Simulation summary

r²SCAN predicts that BaMgPb in P4/nmm has a mass density of 5.973 g/cm3, a nearest-neighbor distance averaged over all atoms of 3.258 Å, a unit cell dimension a of 4.988 Å, a lattice constant c of 8.242 Å and a ⟨d⟩ from the Mg site to its 4 NNs of 3.062 Å.